First-principles data

Task: estimate the r2SCAN+rVV10 with HSE06 band edges result for the CaI2/WSi2N4 vdW heterojunction.
Answer: conduction band offset (CaI2 relative to WSi2N4) 0.512 eV

Q: What does r2SCAN+rVV10 give for an I41/amd Sn(100)/P6/mmm SrAg5(0001) stack?
A: The work of separation per unit area is 1.65 J/m^2, the shortest interatomic distance across the interface is 2.95 angstrom and the ΔΦ (Sn relative to SrAg5) is 0.574 eV.

Task: estimate the r2SCAN+rVV10 result for a Pnma SrIn2O4(001)/C2/c BiVO4(110) stack.
Answer: work of separation per unit area 0.971 J/m^2, shortest interatomic distance across the interface 2.13 angstrom and interface dipole 0.287 eV

Q: What does r2SCAN+rVV10 with HSE06 band edges give for the P-3m1 TiS2(0001)/P41212 SiO2(101) heterointerface?
A: The valence band offset (TiS2 relative to SiO2) is 4.58 eV and the conduction band offset (TiS2 relative to SiO2) is -2.36 eV.